Calculated properties

We ran PBE0-D3(BJ)//ωB97X-D3(BJ) on the gas-phase ion-pair formation e⁻ + ScCl2(OEt) → ScCl(OEt)⁺ + Cl⁻ + e⁻ (remark: not checked against measurements) and found that its thermochemical threshold at 0 K is 7.93 eV.

When the gas-phase dissociative electron attachment e⁻ + HfCl3(NEtMe) → HfCl2(NEtMe) + Cl⁻ is calculated with PBE0-D3(BJ)//ωB97X-D3(BJ) (remark: not checked against measurements), the thermochemical threshold at 0 K is 1.76 eV.

When the gas-phase dissociative electron attachment e⁻ + PdMe → Pd⁻ + CH3 is calculated with r2SCAN-D4//ωB97X-D3(BJ) (remark: not checked against measurements), the thermochemical threshold at 0 K is 1.32 eV.

When the gas-phase dissociative electron attachment e⁻ + SiH2(OMe)2 → SiH2(OMe)⁻ + OCH3 is calculated with B2GP-PLYP-D3(BJ)//ωB97X-D3(BJ) (remark: not checked against measurements), the thermochemical threshold at 0 K is 3.85 eV.

We ran PBE0-D3(BJ)//ωB97X-D3(BJ) on dissociative ionization of gas-phase PO(OH) by electron impact to give P(OH)⁺ + O + 2e⁻ (remark: not checked against measurements) and found that its thermochemical threshold at 0 K is 15.37 eV.

When the gas-phase dissociative ionization e⁻ + WCl5(SMe2) → WCl4(SMe2) + Cl⁺ + 2 e⁻ is calculated with r2SCAN-D4//ωB97X-D3(BJ) (remark: not checked against measurements), the thermochemical threshold at 0 K is 15.86 eV.

When the gas-phase dissociative electron attachment e⁻ + SiMeBr2 → SiBr2 + CH3⁻ is calculated with ωB97M-V//ωB97X-D3(BJ) (remark: not checked against measurements), the thermochemical threshold at 0 K is 1.89 eV.

When dissociative ionization of gas-phase BFCl2 by electron impact to give BFCl⁺ + Cl + 2e⁻ is calculated with CCSD(T)//ωB97X-D3(BJ) (remark: not checked against measurements), the thermochemical threshold at 0 K is 12.99 eV.

When dissociative ionization of gas-phase InHFCl by electron impact to give InFCl⁺ + H + 2e⁻ is calculated with ωB97M-V//ωB97X-D3(BJ) (remark: not checked against measurements), the thermochemical threshold at 0 K is 11.41 eV.

We ran CCSD(T)//ωB97X-D3(BJ) on the gas-phase dissociative electron attachment e⁻ + SeMe → Se + CH3⁻ (remark: not checked against measurements) and found that its thermochemical threshold at 0 K is 2.56 eV.

When dissociative ionization of gas-phase MoBr4 by electron impact to give MoBr3⁺ + Br + 2e⁻ is calculated with B2GP-PLYP-D3(BJ)//ωB97X-D3(BJ) (remark: not checked against measurements), the thermochemical threshold at 0 K is 11.51 eV.

We ran ωB97M-V//ωB97X-D3(BJ) on the gas-phase dissociative ionization e⁻ + SiH3(vinyl) → SiH2(vinyl)⁺ + H + 2 e⁻ (remark: not checked against measurements) and found that its thermochemical threshold at 0 K is 10.88 eV.

We ran CCSD(T)//ωB97X-D3(BJ) on the gas-phase dissociative ionization e⁻ + In(OiPr) → In⁺ + OiPr + 2 e⁻ (remark: not checked against measurements) and found that its thermochemical threshold at 0 K is 9.33 eV.

When electron ionization of gaseous RhBr(CO)2 with neutral loss of RhBr(CO) to leave CO⁺ and 2 free electrons is calculated with PBE0-D3(BJ)//ωB97X-D3(BJ) (remark: not checked against measurements), the thermochemical threshold at 0 K is 15.93 eV.

When the gas-phase dissociative ionization e⁻ + BF3(SMe2) → BF3⁺ + Me2S + 2 e⁻ is calculated with CCSD(T)//ωB97X-D3(BJ) (remark: not checked against measurements), the thermochemical threshold at 0 K is 16.00 eV.

We ran r2SCAN-D4//ωB97X-D3(BJ) on the electron-induced dipolar dissociation of gaseous SiFClBr into Cl⁻ and SiFBr⁺ (remark: not checked against measurements) and found that its thermochemical threshold at 0 K is 9.11 eV.

We ran CCSD(T)//ωB97X-D3(BJ) on the gas-phase dissociative ionization e⁻ + GeMe(OMe) → GeMe + OCH3⁺ (rearranged) + 2 e⁻ (remark: not checked against measurements) and found that its thermochemical threshold at 0 K is 11.09 eV.

We ran B2GP-PLYP-D3(BJ)//ωB97X-D3(BJ) on the gas-phase ion-pair formation e⁻ + TiCp2Me2 → TiCpMe2⁺ + Cp⁻ + e⁻ (remark: not checked against measurements) and found that its thermochemical threshold at 0 K is 8.28 eV.

We ran B2GP-PLYP-D3(BJ)//ωB97X-D3(BJ) on the gas-phase EI fragmentation pathway CHBr3 + e⁻ → CHBr2 + Br⁺ + 2e⁻ (remark: this method's mean absolute error is over its lab check's limit) and found that its thermochemical threshold at 0 K is 14.17 eV.

When the gas-phase dissociative electron attachment e⁻ + SiF2(NiPr2) → SiF(NiPr2) + F⁻ is calculated with B2GP-PLYP-D3(BJ)//ωB97X-D3(BJ) (remark: not checked against measurements), the thermochemical threshold at 0 K is 1.15 eV.

We ran B2GP-PLYP-D3(BJ)//ωB97X-D3(BJ) on the gas-phase dissociative ionization e⁻ + Mg(NH2)(NEtMe) → Mg(NH2)⁺ + NEtMe + 2 e⁻ (remark: not checked against measurements) and found that its thermochemical threshold at 0 K is 10.08 eV.

When the gas-phase ion-pair formation e⁻ + SiH3Ph → SiH2Ph⁺ + H⁻ + e⁻ is calculated with ωB97M-V//ωB97X-D3(BJ) (remark: not checked against measurements), the thermochemical threshold at 0 K is 9.77 eV.

We ran CCSD(T)//ωB97X-D3(BJ) on the gas-phase ion-pair formation e⁻ + InMe2(OMe) → InMe(OMe)⁺ + CH3⁻ + e⁻ (remark: not checked against measurements) and found that its thermochemical threshold at 0 K is 9.19 eV.

We ran PBE0-D3(BJ)//ωB97X-D3(BJ) on the gas-phase ion-pair formation e⁻ + ZnEt(NH2) → ZnEt⁺ + NH2⁻ + e⁻ (remark: not checked against measurements) and found that its thermochemical threshold at 0 K is 9.87 eV.

When neutral loss of NH3 on electron ionization of gaseous Ni(CO)2(NH3) (products: Ni(CO)2⁺ + NH3 + 2 e⁻) is calculated with CCSD(T)//ωB97X-D3(BJ) (remark: not checked against measurements; a large triples correction), the thermochemical threshold at 0 K is 8.94 eV.

When the gas-phase dissociative ionization e⁻ + ZnMe(SH) → Zn(SH) + CH3⁺ + 2 e⁻ is calculated with PBE0-D3(BJ)//ωB97X-D3(BJ) (remark: not checked against measurements), the thermochemical threshold at 0 K is 13.02 eV.

When the gas-phase dissociative ionization e⁻ + InH3(NMe3) → InH2(NMe3)⁺ + H + 2 e⁻ is calculated with B2GP-PLYP-D3(BJ)//ωB97X-D3(BJ) (remark: not checked against measurements), the thermochemical threshold at 0 K is 8.45 eV.

We ran PBE0-D3(BJ)//ωB97X-D3(BJ) on the gas-phase dissociative electron attachment e⁻ + MoCp2Me → MoCpMe⁻ + Cp (remark: not checked against measurements) and found that its thermochemical threshold at 0 K is 3.70 eV.

We ran CCSD(T)//ωB97X-D3(BJ) on the gas-phase ion-pair formation e⁻ + SiF3(NMe2) → SiF3⁻ + NMe2⁺ + e⁻ (remark: not checked against measurements; a ground state's spin is unsure; the ion is taken intact, though it has a lower isomer) and found that its thermochemical threshold at 0 K is 11.16 eV.

When the gas-phase ion-pair formation e⁻ + Zn(NEtMe)2 → Zn(NEtMe)⁻ + NEtMe⁺ (rearranged) + e⁻ is calculated with r2SCAN-D4//ωB97X-D3(BJ) (remark: not checked against measurements), the thermochemical threshold at 0 K is 6.89 eV.

We ran CCSD(T)//ωB97X-D3(BJ) on the gas-phase dissociative ionization e⁻ + GaMe2(GeH3) → GaMe(GeH3) + CH3⁺ + 2 e⁻ (remark: not checked against measurements) and found that its thermochemical threshold at 0 K is 12.98 eV.

We ran ωB97M-V//ωB97X-D3(BJ) on the gas-phase dissociative electron attachment e⁻ + SiH(NHtBu) → Si(NHtBu) + H⁻ (remark: not checked against measurements) and found that its thermochemical threshold at 0 K is 2.50 eV.